Calculated properties

In₃AlGa₂P₃As₃ (P31m), (0001) biaxial strain, ε = +1% by GGA-PBE → strain component in the direction normal to (0001) -0.446 %
trigonal selenium, (0001) biaxial strain, ε = +0.8% by PBE+D3(BJ) → strain component in the direction normal to (0001) -0.427 %
Ga4TeSe3 (P3m1), +0.5% biaxial strain in the (0001) plane by PBE+D3(BJ) → strain component in the direction normal to (0001) -0.354 %
ordered Ga₀.₆Al₀.₄N (R3m), (0001) biaxial strain, ε = -0.75% by r²SCAN → strain component in the direction normal to (0001) 0.293 %
CoNiCu₂ (P3m1), (0001) biaxial strain, ε = -1.6% by GGA-PBEsol → strain component in the direction normal to (0001) 1.017 %
BaTiTe₃ (P6₃/mmc), (0001) biaxial strain, ε = +1% by r²SCAN → strain component in the direction normal to (0001) -0.572 %
wurtzite InAs (P63mc), +3% biaxial strain in the (0001) plane by GGA-PBE → strain component in the direction normal to (0001) -1.509 %
MgZn₂O₃ (P3m1), (0001) biaxial strain, ε = -0.75% by GGA-PBE → strain component in the direction normal to (0001) 0.544 %
LaYSc₂O₆ (P-3m1), (0001) biaxial strain, ε = -0.5% by r²SCAN → strain component in the direction normal to (0001) 0.514 %
ordered MoS₀.₂₅Se₀.₂₅Te₁.₅ (P3m1), (0001) biaxial strain, ε = +0.8% by r2SCAN+rVV10 → strain component in the direction normal to (0001) -0.413 %
Zn₅C₂Te (P-62m), (0001) biaxial strain, ε = -1% by GGA-PBE → strain component in the direction normal to (0001) 0.248 %
HfNbCN (R3m), (0001) biaxial strain, ε = +3% by GGA-PBEsol → strain component in the direction normal to (0001) -2.243 %